Calculated properties

When ordered In$_{0.25}$Ga$_{0.25}$Al$_{0.5}$P [R3m] is calculated with DFT-LDA (remark: doubtful), the conduction-band effective mass is 0.36 m_0.
When the lead hafnium tin oxide Pb$_2$HfSnO$_6$ [P4/mmm] (5 GPa) is calculated with r2SCAN meta-GGA, the conduction-band effective mass is 0.29 m_0.